Formula & Symmetry & System & Functional & Remark & Result \\
\hline
tetragonal ordered In$_{0.8}$Al$_{0.2}$N & No. 119 & - & DFT-PBEsol & - & volume 14.3 Å³/atom \\
tetragonal Mg$_2$ScZn & No. 99 & - & PET-OMat-S (machine-learned potential) & - & bulk modulus 49 GPa \\
2H-tungsten diselenide & No. 194 & -2% [0001] uniaxial strain & r2SCAN+rVV10 & - & energy relative to the unstrained cell 1.504 meV/atom; uniaxial stress, positive in tension -1.135 GPa \\
monoclinic VBiO$_5$ & No. 15 & lattice fixed to that of VSbO$_5$ & hybrid DFT (HSE06) & - & calculated smallest direct gap 2.693 eV \\
monoclinic AgAl$_2$Te$_3$I & No. 8 & - & r2SCAN+D4 & doubtful: it includes the strain energy of another functional's geometry & formation energy -0.54 eV/atom \\
orthorhombic Sr$_2$Au$_3$Ga & No. 25 & - & DFT (r2SCAN) & without LO-TO splitting & highest zone-center phonon 190 cm-1 \\
tetragonal CaCdGe & No. 129 & - & hybrid DFT (HSE06) & - & volume 24.0 Å³/atom \\
rhombohedral In$_5$P$_2$As$_2$Sb & No. 160 & - & DFT (LDA) & - & formation energy -0.16 eV/atom \\
cubic CoV & No. 221 & - & optB88-vdW+SOC & - & magnetic moment 0.94 μB/atom \\
Co3RuPd4Si4 & I-42m & - & hybrid DFT (HSE06) & - & magnetic moment 0.35 μB/atom \\
Ca2Al3GaTe8 & Pm & - & PBEsol+D3 & doubtful: it includes the strain energy of another functional's geometry & energy of mixing from CaAl2Te4 and CaGa2Te4 in the Cccm structure 0.425 meV/atom \\
tetragonal LaZrTaO$_6$ & No. 102 & - & DFT (r2SCAN) & - & hole mass (harmonic mean over directions) 4.189 m_e \\